DFT results

compound & space group & theory & result \\
\hline
YZr2Rh2Pt & I4/mmm & PET-MAD-S 1.6 (machine-learned potential) & volume per atom 19.0 Å^3/atom \\
KCdAs & P4/nmm & HSE06 & computed lowest direct bandgap 0.895 eV \\
Rb$_3$KTe$_2$ & P-4m2 & WC & volume per atom 48.8 Å^3/atom \\
NbRuN$_2$ & Pmc2$_1$ & SevenNet-0 (machine-learned potential) & incompressibility 89 GPa \\